Calculated properties

h-BN (P63/mmc), Be on B's site next to a vacancy of N, at the measured lattice, charge +1, spin 1/2, about Cs symmetry / DFT-HSE06 (remark: this charge is never the stable one) / net spin on all the B atoms: 0.80 electrons / net spin on all the Be atoms: 0.06 electrons / net spin on all the N atoms: 0.14 electrons